Calculated properties

Compound; Space group; System; Theory; Remark; Formation energy from the elements [eV per atom]
CoTeBr; #12; freestanding sheet, 1 layer thick; rVV10; -; -0.28
palmierite-type Ba3Nb2O8; -; -; MS2; doubtful: it includes the strain energy of another functional's geometry; -2.96
Fe5Ir; #123; -; PET-OMat-S (machine-learned potential); -; -0.02
Y3PbGeSi2; #2; -; DFT (r2SCAN); -; -0.71